We ran r2SCAN on PdPt2Ga6 (P-3m1) and found that its net moment is 0.0 μB/atom.
We ran r2SCAN+U on Ti4O5 (#87) and found that its net moment is 0.0 μB/atom.
We ran r2SCAN on MnVS3 (P21/m) and found that its net moment is 0.0 μB/atom.
When Sr3ScRhO6 (R-3c) is calculated with r2SCAN, the net moment is 0.0 μB/atom.
When KHg2AlTe4 (P3121) is calculated with r2SCAN, the net moment is 0.0 μB/atom.
When VNiGa (#216) is calculated with r2SCAN, the net moment is 0.0 μB/atom.
When PbSn2As2 (#166) is calculated with optB86b-vdW, the net moment is 0.0 μB/atom.
When Sr3MoO6 (P1) is calculated with r2SCAN, the net moment is 0.0 μB/atom.
When Zn4Se5 (C2) is calculated with r2SCAN+rVV10, the net moment is 0.0 μB/atom.
We ran r2SCAN on RaIn4Te7 (#7) and found that its net moment is 0.0 μB/atom.
We ran r2SCAN on MnFeSi2 (#225) and found that its net moment is 0.1 μB/atom.
We ran r2SCAN on LuCu6Ta7O22 (#148) and found that its net moment is 0.0 μB/atom.
When PdPt3S4 (P42/m) is calculated with HSE06, the net moment is 0.0 μB/atom.
When Li4ZnP2 (#24) is calculated with r2SCAN+rVV10, the net moment is 0.0 μB/atom.
When RbSb2O4(PO4) (C2/c) is calculated with r2SCAN, the net moment is 0.0 μB/atom.
We ran PBEsol on W2Tc5Ge2 (I4/mmm) and found that its net moment is 0.0 μB/atom.